{"compound": "cubic Rh", "space_group": "No. 225", "system": "Br bound to a monovacancy", "method": "DFT (r2SCAN)", "remark": "not checked against measurements; the small cell strains the interstitial, raising its energy", "log₁₀(N_vac/N_host) for a trapped Br fraction of 0.5 at T = 100 °C": -82.5, "log₁₀(N_vac/N_host) for a trapped Br fraction of 0.5 at T = 400 °C": -46.5, "log₁₀(N_vac/N_host) for a trapped Br fraction of 0.5 at T = 800 °C": -29.9}
{"compound": "H2(ads) on hex. MoSi2(10-11) (Si-term.)", "method": "detailed balance with unit sticking on rev-vdW-DF2", "remark": "this method missed its lab check on binding energies", "log10(kd/s⁻¹) for desorption at 200 °C": 11.3, "log10(kd/s⁻¹) for desorption at 300 °C": 11.3, "log10(kd/s⁻¹) for desorption at 400 °C": 11.2}
{"compound": "the reaction CH3C(CH2)CH3* → CH3C(CH)CH3* + H* on Ru(10-15)", "method": "harmonic transition-state theory on optB88-vdW//rev-vdW-DF2", "remark": "the same calculation in rev-vdW-DF2 missed its lab check on barriers", "log10(kf/s⁻¹) at 200 °C": 7.3, "log10(kf/s⁻¹) at 300 °C": 8.3, "log10(kf/s⁻¹) at 400 °C": 9.0, "log10 of the reverse reaction rate per site in s⁻¹ at unit coverages and 300 °C": 7.4, "log10 of the reactive sticking coefficient at 300 °C": 0.0}
{"compound": "Mn segregated at the fcc Cu Σ5 (310)[001] symmetric tilt GB", "system": "occupying Cu lattice sites, 2.47 solutes per nm²", "method": "DFT (r2SCAN)", "min. Mn-Cu interatomic distance, d_min [Å]": 2.63, "net Bader charge of the Mn solute atom [e]": 0.84, "grain boundary expansion relative to the clean boundary, measured along the boundary normal [Å]": 0.04, "Mn impurity moment [Bohr magnetons]": 4.17}